Computed values

* R-3m MgCN2(01-12) on Fm-3m CaO(100): r²SCAN+rVV10 work of separation 0.905 J/m², shortest distance across 2.14 Å, interface dipole 1.08 eV